## HfGe2O6 in P42/mnm
HSE06, of the electrons alone, at long wavelengths results
birefringence: 0.106
refractive index: 2.005

## HoCe6O12 in R-3
r2SCAN results
bulk modulus: 152 GPa

## LaTlTe2 in R-3m
r²SCAN+rVV10 results
formation energy: -1.3 eV/atom

## ordered PtSe0.5S0.5 in P-4m2
r2SCAN results
net magnetic moment: 0.0 μB/atom

## AgK2P in Cmcm
HSE06 results
calculated band gap: 1.8 eV

## Hg2MgSe2S in Cmc21
HSE06 results
calculated band gap: 1.3 eV

## HgNbZrC in P63mc
r2SCAN results
formation energy: -0.6 eV/atom

## IrMnO4 in I41md
Boltzmann equation in r²SCAN results
remark: without scattering by spins
ratio of the best direction's lattice thermal conductivity to the worst's at 300 K by the Boltzmann equation in r2SCAN: 1.22
lattice thermal conductivity in its worst direction at 300 K by the Boltzmann equation in r2SCAN: 43.79 W/(m K)
mean lattice thermal conductivity in r2SCAN at 300 K: 47.0 W/(m K)